transition-state theory on r2SCAN+rVV10 gives one NO molecule in glassy TiSi$_2$O$_6$ (at one cell's bottleneck, in a ring of 7 Si and 7 O atoms, centred 1.76 Å from the nearest atom of the undisturbed glass, closest contact N to O 2.48 Å) (remark: not checked against measurements; a learned potential made the glass; the search can miss sites where the gas takes an electron or reacts; may hold only below about 10^5 Pa; uncertain by an order of magnitude or more; a real film may be far more permeable) a log10(P in mol/m/s/Pa) for the given cell, dilute-gas regime, 25 °C of -26.6.

transition-state theory on rev-vdW-DF2 on r2SCAN+rVV10 geometries predicts that one H2O molecule in amorphous La2Si2O7 (remark: not checked against measurements; a learned potential made the glass; for the intact gas, which may also react with the glass; uncertain by an order of magnitude or more; a real film may be far more permeable; in some cells what the saddle joins is unconfirmed, or the barrier is only a lower bound for its path, or a lower path may be missing) has a lg P at 200 °C (permeability P in mol/(m·s·Pa), dilute permeant, median over 5 cells) of -26.5, a lg P at 400 °C (permeability P in mol/(m·s·Pa), dilute permeant, median over 5 cells) of -23.6 and a lg P at 900 °C (permeability P in mol/(m·s·Pa), dilute permeant, median over 5 cells) of -20.5.

transition-state theory on r2SCAN+rVV10 gives one Ar atom in amorphous Si$_{44}$O$_{66}$ cell representing SiOₓ at x = 1.5 (at one cell's bottleneck, in a ring of 10 Si and 9 O atoms, centred 2.53 Å from the nearest atom of the undisturbed glass, closest contact Ar to O 2.73 Å) (remark: not checked against measurements; the glass is a bond-switching model; uncertain by an order of magnitude or more; a real film may be far more permeable) a log10(P in mol/m/s/Pa) for the given cell, dilute-gas regime, 25 °C of -19.0, a log10(P in mol/m/s/Pa) for the given cell, dilute-gas regime, 200 °C of -17.2, a log10(P in mol/m/s/Pa) for the given cell, dilute-gas regime, 400 °C of -16.2 and a log10(P in mol/m/s/Pa) for the given cell, dilute-gas regime, 900 °C of -15.2.